DFT results

SnF₄ in its bulk form (I4/mmm), etch reaction SnF4(s) + 2 CH3OH(g) → SnF2(OCH3)2(g) + 2 HF(g) by r²SCAN+rVV10 => overall reaction energy per atom removed 2.63 eV
(0001) surface of fluorinated α-Al₂O₃, 10.2 F atoms/nm², reaction Al* + 3 F* + Si(CH3)3(OCH3)(g) → Al vacancy + AlF2(OCH3)(g) + SiF(CH3)3(g) at a top Al atom (originally bonded to 3 F and 3 O), in a rebuilt form of the surface, 1.37 nm² cell by rev-vdW-DF2//r²SCAN+rVV10 (remark: r2SCAN+rVV10 missed its lab check on which materials etch; the surface has many rebuilt forms, and lower ones may exist) => overall reaction energy per atom removed 4.04 eV
(111)-oriented β-PbF₂ surface, reaction Pb* + 2 F* + 2 CH4(g) → Pb vacancy + Pb(CH3)2(g) + 2 HF(g) at a top Pb atom (originally bonded to 7 F), 1.35 nm² cell by r²SCAN+rVV10 (remark: this method missed its lab check on which materials etch; may include a rearrangement of the surface; the vacancy's form may be peculiar to r2SCAN+rVV10) => overall reaction energy per atom removed 5.95 eV
clean CoO(100) surface, reaction Co* + 2 Hacnac(g) → Co vacancy holding 2 H + Co(acnac)2(g) (acnac = 4-iminopent-2-en-2-olate) at a top Co atom (originally bonded to 5 O), 1.42 nm² cell by rev-vdW-DF2//r²SCAN+rVV10 (remark: r2SCAN+rVV10 missed its lab check on which materials etch; a structure isn't fully relaxed; another spin state is close in energy; its electronic state is in doubt) => overall reaction energy per atom removed -1.70 eV